First-principles data

Formula  Symmetry  Case  Method  Remark  Result
CsRbNa2BrCl3  Cm  -  DFT (r2SCAN)  without LO-TO splitting  highest zone-center phonon frequency 191 cm-1
TiZr2Al  I4/mmm  on the lattice of ScZr2Al  rev-vdW-DF2  -  calculated band gap 0.0 eV